Within GFN1-xTB (tight binding), orthorhombic ordered In0.25Al0.75P0.5As0.5 (Pmm2) (-0.8% uniaxial strain along [100]) is found to have a volume of 22.6 Å³ per atom.
Within PBEsol, SrSm (R-3m) (on the lattice of CaSm) is found to have a density of states within about 0.2 eV of the Fermi level of 5.177 states/eV per atom, a mean Fermi velocity of 0.838 10⁵ m/s, a spin polarisation near the Fermi level of 81.59 % and a largest spin moment on one atom of 5.887 μB.